With HSE06, we obtain for V_O with NH added, near the amorphous HfO2/amorphous In2O3 interface (0.0 angstroms inside the HfO2 (amorphous) from interface 1) (remark: one site in one model; a lower structure may be missing; not checked against measurements) a binding energy (positive if bound) relative to a free NH radical (Fermi level at the CBM of amorphous In2O3) of 3.08 eV.